[r²SCAN] Zn₃Mo₂O₉ (P2₁/m, monoclinic): calculated band gap Eg = 3.27 eV
[r²SCAN] Ba3Al12S20 (P21): K0 = 33 GPa
[r²SCAN] TiRu₃Ga₃ (Cmcm, orthorhombic): heat of formation = -0.55 eV atom⁻¹
[r2SCAN+D4] emplectite BiCuS₂: G = 27 GPa, modulus of elasticity = 69 GPa
[r²SCAN] BaPtIn2 (Cmcm), (010) surface: surface energy per unit area = 0.61 J/m2
[r2SCAN+rVV10] Sm₂Mg₂NiCuBi₄ (0001) (P3m1, trigonal): surface energy per unit area = 0.67 J/m2
[r2SCAN+U] WSi₂O₆ (C2/c, monoclinic): weight fraction released as O₂ in the first step = 9.5 %
[r²SCAN] L12 FePd₃ (Pm3̄m, cubic): cell volume per atom = 14.4 Å³/atom
[HSE06] K2CuVS4 (Fddd): calculated direct band gap = 2.19 eV
[HSE06] BeGa2O4 (Pnma): heat of formation = -2.21 eV atom⁻¹
[r²SCAN] Sc₂ZrRu₂Ag₂ (I4/mmm, tetragonal): K0 = 133 GPa
[PBEsol] LaRh₂B₂ (116) (I4/mmm, tetragonal): work function Φ = 3.61 eV